First-principles data

[rev-vdW-DF2] cyclo-C(CH2CH3)CH2CHCHCHCH adsorption structure on Ru(0001): d(C_ads–Ru_surf), shortest = 2.13 Å, max. C-C bond length (adsorbate) = 1.52 Å
[r2SCAN+rVV10] GeCl4 adsorbed on bare C54-TiSi2(001), coverage 0.64 per nm², reacted: split into Ge (on Si) and 4 × Cl (on Ti), 4 Ge-Cl bonds opened (remark: the thin slab distorts; the surface is metastable, as it has a lower form): adsorbate Bader charge (all original atoms) = -2.13 e, work function shift upon adsorption = 1.00 eV
[LAK on r2SCAN geometries] a-Ga-Zn-O (cation ratio Ga:Zn = 1:5), O atom (neighbours Zn at 1.89 Å (which has 2 O), Zn at 1.97 Å (4 O), Zn at 2.00 Å (4 O), Zn at 2.12 Å (4 O); 3.31 Å from the defect) at an O vacancy (charge +1; the missing O was bonded to 4 Zn; nearest metals Zn at 1.7 Å, Zn at 1.9 Å, Zn at 2.1 Å, Zn at 2.5 Å and Zn at 3.4 Å) (remark: a learned potential made the glass; this form is never the stable one in HSE06): local s spin magnetization inside the PAW sphere = 0.004 electrons, α minus β p-electron population in the atom's PAW sphere = 0.076 electrons
[optB88-vdW//rev-vdW-DF2] CH3NC(CH3)NCH(a) → CH3NC(CH3)NC(a) + H(a) on the Cu(111) facet (remark: not checked against measurements): reaction energy with each species adsorbed separately = 0.15 eV
[r2SCAN+rVV10] a-SiOCN containing 11 at.% H (Si40O40N18C10H14 cell), reaction Si-N + NH3 → Si-NH2 + H-N of one molecule with one Si-N bond, one typical site, r(Si–N) = 1.77 Å, CN of attacked Si = 1 O + 3 N, CN of leaving N = 3 Si, θ(Si–N–Si) = 119°, 122° from the reacting bond (remark: barely checked against measurements; the glass is a bond-switching model; probably about 0.2 eV too low, to judge by coupled cluster on molecules; the highest of 2 saddles): saddle-point energy (isolated molecule + pristine glass taken as zero) = 2.58 eV, activation energy relative to the molecule's lowest-energy state next to the bond = 3.11 eV
[CCSD(T)//ωB97X-D3(BJ)] gas-phase dissociative ionization e⁻ + aniline → C6H6N (SMILES [NH]c1ccccc1) + H⁺ + 2 e⁻: reaction threshold energy from thermochemistry at 0 K = 17.48 eV
[GGA-PBEsol] single W adatom on Ta(110) covered by one pseudomorphic Ti layer (remark: the same calculation in r2SCAN+rVV10 missed its lab check on metal adatoms; the added element's arrangement is assumed): adatom binding energy relative to the free atom (negative = bound) = -6.691 eV
[r2SCAN+rVV10//rev-vdW-DF2] CH3C(CH)O* dissociation into CH3CO* and CH* on W(110) (remark: not checked against measurements): reaction energy with each species adsorbed separately = -0.96 eV
[ωB97M-V//ωB97X-D3(BJ)] gas-phase dissociation IrMe(CO)4⁺ → Ir(CO)4 + CH3⁺ (remark: not checked against measurements): 0 K dissociation energy = 4.28 eV
[r2SCAN meta-GGA] interstitial O in amorphous In-Ga oxide (In:Ga = 3:1), at a site where it rests at charge 0 as a peroxide ion, with O bonded to Ga at 2.07 Å, In at 2.25 Å, In at 2.61 Å, and O bonded to In at 2.05 Å, In at 2.19 Å (remark: a learned potential made the glass; not checked against measurements, and a related check on crystals missed; a single hole may be bound too weakly; one site in one model): effective electron–electron correlation energy U = -0.18 eV
[PBEsol on HSE06 geometries] C [Fd-3m], Ti on C's site, charge -1, spin 1/2, about D2d symmetry, nucleus: C with 4 C at 1.49 to 1.56 Å, 2.57 Å from the atom with the most spin, mean of 8 alike: ¹³C Fermi contact term a = 46.5 MHz, ¹³C anisotropic hyperfine parameter b (A∥ = a + 2b) = 1.15 MHz, Voronoi spin population of the atom = 0.014 electrons
[HSE06 hybrid DFT] N vacancy near the interface of Si3N4 on the polar faces of GaN, depth 5.5 Å in a-Si3N4 from interface 1 with the Ga face (0001) of GaN, site with 3 Si neighbours (remark: one site in one model; the defect moves or rebonds away from this site): net magnetic moment (spin only) in charge state -1 = 0.00 μB, shortest Si-Si distance across the vacancy in charge state -1 = 4.13 Å
[HSE06 on r2SCAN+rVV10 geometries] polar orthorhombic (Pca21) Hf0.5Zr0.5O2 with Al on 6.25% of the cation sites and Ta on 6.25% of the cation sites, stress-free, one quasi-random Hf14Zr14Al2Ta2O64 cell, uniform polarization reversal with oxygen crossing the cation planes, through Pbcm: theoretical band gap (at the transition state) = 5.2 eV
[rev-vdW-DF2] solid W(C6H6)2, molecular crystal, space group Pa-3, 4 formula units per primitive cell, hypothetical packing copied from the Cr analogue (remark: this method missed its lab check on differences between like compounds; the crystal wasn't fully relaxed; this functional's sublimation energies depend on the pseudopotentials): magnitude of the static lattice energy (vibrations neglected) = 101.2 kJ/mol, ΔH_sub(298 K) = 96.3 kJ/mol, ΔE (crystal → unrelaxed gas-phase molecules) = 102.4 kJ/mol, intramolecular energy change on going from the crystal conformation to the relaxed gas-phase conformation = -1.2 kJ/mol
[HISS] hexagonal GaN, Mn_Ga defect, total magnetic moment 3 μB for q = +1 and 4 μB for q = 0 (remark: from an extrapolated curve; such barriers missed their lab check, and real ones can be far lower): classical barrier for electron capture at charge state +1 (configuration-coordinate diagram) = 1.97 eV, E_b,p (classical, CC diagram, q = 0 before capture) = 0.04 eV
[r2SCAN+rVV10//rev-vdW-DF2] deposition of WSi2(s) from WCl5(g) and 9/2 SiH3N(CH3)2(g), releasing 9/2 HN(CH3)2(g), 5/2 SiCl2(g) and 9/2 H2(g) (remark: this method missed its lab check, putting depositions too far uphill): E_elec(products) − E_elec(reactants) = 0.79 eV, free energy of reaction, ΔG_r, at 200 °C and a partial pressure of 1 bar for each gas = -2.71 eV, free energy of reaction, ΔG_r, at 300 °C and a partial pressure of 1 bar for each gas = -3.44 eV, free energy of reaction, ΔG_r, at 400 °C and a partial pressure of 1 bar for each gas = -4.16 eV
[r2SCAN meta-GGA] ZrB2 [P6/mmm, No. 191], Cu diffusing by the vacancy mechanism, occupying the Zr lattice site, associated with a missing Zr atom (remark: not checked against measurements; an upper bound; activation energies built on it missed their lab check): migration energy in the (001) plane = 4.10 eV, E_saddle,max (solute hops) − E_min (solute–vacancy pair) = 0.15 eV
[r2SCAN molecular dynamics] Si0.5Ge0.5(100)(2×1) with one H at each end of every dimer, after taking up 0.8 × 10¹⁴ HCl/cm², recoil ejection of GeH2 from the surface, kick along the outward normal to the group GeH2 as a whole, which has 1 Ge-Si and 1 Ge-Ge bonds to the surface and whose Ge lies 1.76 Å below the highest atom, 1.22 nm² cell at 0 K, one trajectory after a recoil of 5.417 eV: magnetization integrated over the atomic spheres of the GeH2 at 13.99 fs = 0.00 μB, magnetization integrated over the atomic spheres of the GeH2 at 31.59 fs = 0.00 μB, magnetization integrated over the atomic spheres of the GeH2 at 51.39 fs = 0.00 μB, magnetization integrated over the atomic spheres of the GeH2 at 82.85 fs = 0.00 μB, magnetization integrated over the atomic spheres of the GeH2 at 142.75 fs = 0.00 μB
[B3LYP-D4/C-PCM] intermediate in the aqueous cleavage of the Si-H bond of Si(GeH3)2F-H (a cluster model of SiGe) by OH⁻, 3 further explicit waters, etchant at 1 mol/L, associative path; at this point: adduct: distance between the central Si and the leaving H = 1.492 Å, interatomic distance between Si and O in the new bond = 1.710 Å, ∠(new ligand–central atom–leaving group) = 120 deg
[r2SCAN+rVV10] tetragonal (P42/nmc) HfO2 with Al on 12.5% of the cation sites and compensating vacancies on 3.12% of the O sites, clamped to the polar phase's (111) plane at +2% biaxial strain, in its own lowest orientation, one quasi-random Hf28Al4O62 cell (remark: this method missed its lab check; the tetragonal cell is distorted, and is tetragonal only on average): ε_r^S (static, mean) = 25.8, out-of-plane static dielectric constant (constant strain, fourfold axis ~55° from the surface normal) = 23.9, ε_min^S (static, smallest principal value) = 17.9, intermediate principal component of the static permittivity tensor (clamped) = 27.1, largest principal static relative permittivity ε^S = 32.4
[r2SCAN on r2SCAN+rVV10 geometries] non-crystalline SiCN hydrogenated to 21 at.% H (cell formula Si46N32C26H28), one Ne atom, energetically preferred site in one glass model, centered 2.21 Å from the nearest atom of the unperturbed network, closest approach Ne–H at 2.22 Å (remark: not checked against measurements; the glass is a bond-switching model): incorporation energy E_inc (free-gas reference, negative means bound) = -0.01 eV
[G0W0@r2SCAN + r2SCAN relaxation energies] ScAl7N8 [Cm, No. 8], W_Al defect, alloy with ordered site occupancy, 2a crystallographic site with 4 adjacent nitrogen atoms, 1.91 Å away on average (remark: spin-orbit coupling matters here, and is left out; less sure for a partly filled d or f shell; an unsure finite-size correction; the host's gap may be too narrow; not converged with the cell's size; not checked against measurements): charge-state transition level (3+/2+) referenced to the VBM = 1.89 eV
[r2SCAN + SOC + Boltzmann transport with a constant relaxation time] 6R-CaGe2 [R-3m, No. 166], DFT-r2SCAN optimised crystal structure (remark: the same calculation in r2SCAN missed its lab check on Hall coefficients for a constant mean free path; the mean Hall coefficient's sign depends on the scattering that is assumed): low-field Hall coefficient R_0 for H ∥ a at T = 295 K = 60.7 ×10⁻¹⁰ m³/C, ordinary part of the weak-field Hall coefficient at 295 K for H//c (R_H < 0 if electron-like) = 16.4 ×10⁻¹⁰ m³/C, directional mean of the ordinary Hall coefficient for ω_cτ ≪ 1 at 295 K (R_H < 0 for electrons) = 45.9 ×10⁻¹⁰ m³/C
[optB88-vdW on rev-vdW-DF2 geometries] adsorbate-free monoclinic HfO2(-111) surface, ordered monolayer of the carboxylic acid C11H5F17O2 (R-COOH → RCOO* + H*, R = 1H,1H,2H,2H-perfluorodecyl, H* on a surface anion), molecular coverage 2.29 nm⁻², 1 per periodic cell (remark: not checked against measurements): per-molecule reaction energy ΔE_r (from the uncoated surface and gaseous reactant, ΔE_r < 0 favorable) = -3.73 eV